Simulation summary

* Bi4PtNi3Ti3 [Cm, no. 8]: r2SCAN meta-GGA hole mass (harmonic mean over directions) 0.720 m_e
* Zn5Be2S7 [R3m, no. 160], (0001) biaxial strain, ε = +3%: r2SCAN meta-GGA hole mass (harmonic mean over directions) 0.581 m_e, energy relative to the unstrained cell 16.26 meV/atom, mean in-plane stress, positive in tension 4.586 GPa
* BTe [Fmm2], +3.38% shear strain between [010] and [100]: TASK (remark: doubtful) hole mass (harmonic mean over directions) 0.261 m_e
* Au2BaSiS3Se [P1, no. 1]: SG4 hole mass (harmonic mean over directions) 0.373 m_e
* Sn3HfSSe7 [P3m1, no. 156]: rVV10 hole mass (harmonic mean over directions) 0.558 m_e, shear modulus (Hill average) 18.52 GPa, Young's modulus (Hill average) 47.17 GPa, elastic constant C11 100.0 GPa, elastic constant C12 27.41 GPa
* Pb2MgSe3 [Immm], +3% biaxial strain in the (001) plane, other dimensions held: EV93 hole mass (harmonic mean over directions) 0.255 m_e
* Na2TlPO4 [I-42m]: GGA-PBEsol (remark: doubtful) hole mass (harmonic mean over directions) 0.861 m_e
* HBr phase III [Cmc21, no. 36], (001) biaxial strain, ε = -2.4%: r2SCAN meta-GGA hole mass (harmonic mean over directions) 1.115 m_e